Crystal, Space group, System, Theory, Remark, Result
monoclinic KLaS4Si, "P2_1, monoclinic", -, r2SCAN+rVV10, without LO-TO splitting, highest phonon wavenumber at q = 0 (without LO–TO splitting) 564 cm-1
Ba8ZrTi7O24, I4mm, -, r2SCAN, has imaginary modes, phonon ω_min (imaginary modes negative) -181 cm-1; maximum phonon wavenumber 801 cm-1
chrysoberyl-type beryllium chromite, -, -, r2SCAN+U, -, averaged Be self-IFC 260 N/m; averaged Cr self-IFC 380 N/m; averaged O self-IFC 277 N/m
monoclinic CdCu2S3SiTe, "Cm, monoclinic", -, r2SCAN + SOC, "The undoped crystal's own electrons and holes change the coefficient by 10 μV/K or more up to 10¹⁸ per cm³ at 900 K, and the second set's often at heavier doping and lower temperature too. Those values hang on the gap, and on giving electrons and holes the same relaxation time. r2SCAN usually makes a gap too narrow. HSE06 gives these bands a gap of 1.70 eV", "intrinsic Seebeck coefficient along the direction of highest electrical conductivity at 600 K -306 μV K⁻¹; intrinsic Seebeck coefficient along the direction of highest electrical conductivity at 900 K -246 μV K⁻¹; S (undoped, second-best conducting axis, 600 K) -672 μV K⁻¹; S (undoped, second-best conducting axis, 900 K) -470 μV K⁻¹; zero-doping Seebeck coefficient at 600 K in the third most conductive principal direction -709 μV K⁻¹; zero-doping Seebeck coefficient at 900 K in the third most conductive principal direction -448 μV K⁻¹"
tetragonal AgBiMo2O8 (silver bismuth molybdenum oxide), "I-4m2, tetragonal", -, r2SCAN, -, powder SHG coefficient 6.76 pm/V; largest second-harmonic generation d coefficient for all-parallel polarisations 9.24 pm/V; Miller's rule coefficient Δ 0.155 pm/V
Ba3(BO3)2, R-3c, holes, HSE06 + SOC, "The holes are so heavy that they may hop rather than move in bands, which the calculation assumes", S at carrier concentration 1e+18 cm⁻³ and T = 600 K 915 μV K⁻¹; S at carrier concentration 1e+19 cm⁻³ and T = 600 K 717 μV K⁻¹; S at carrier concentration 1e+20 cm⁻³ and T = 600 K 518 μV K⁻¹; S at carrier concentration 1e+21 cm⁻³ and T = 600 K 319 μV K⁻¹
monoclinic SrCeI4 (strontium cerium iodide), "C2/c, monoclinic", -, r2SCAN+U, -, rms displacement u_rms of I along [100] at T = 298 K 0.135 Å; r.m.s. amplitude of vibration of iodine parallel to the b axis at 298 K 0.137 Å; rms displacement of I along c at 298 K 0.138 Å
rhombohedral Sr3Lu4O9 (strontium lutetium oxide), "R32, rhombohedral", -, r2SCAN, -, powder SHG coefficient 0.26 pm/V; largest second-harmonic generation d coefficient for all-parallel polarisations 0.38 pm/V; Miller's rule coefficient Δ 0.013 pm/V
triclinic Br2Ni5O12Se4, "P-1, triclinic", -, r2SCAN+U, -, rms displacement u_rms of Br along [100] at T = 298 K 0.144 Å; r.m.s. amplitude of vibration of bromine parallel to the b axis at 298 K 0.101 Å; rms displacement of Br along c at 298 K 0.140 Å; rms displacement u_rms of O along [100] at T = 298 K 0.085 Å; r.m.s. amplitude of vibration of oxygen parallel to the b axis at 298 K 0.097 Å; rms displacement of O along c at 298 K 0.106 Å
cotunnite-type calcium hydride, "Pnma, orthorhombic", -, r2SCAN, -, average Ca vibrational frequency ω_av 190 cm-1; average H vibrational frequency ω_av 876 cm-1
rhombohedral CsPrS2 (cesium praseodymium sulfide), "R-3m, rhombohedral", -, r2SCAN and r2SCAN+rVV10, -, highest LO frequency of the IR-active modes 280 cm-1
rhombohedral ordered Sr0.5Ca0.5Te0.5Se0.5, "R3m, rhombohedral", at 300 kelvin, r2SCAN+rVV10, -, third- to second-order force ratio F_3/F_2 in percent at classical thermal displacements 19; percentage contribution of four-phonon processes to the scattering of heat-carrying phonons 10; percentage of lattice thermal conductivity from wave-like tunnelling 1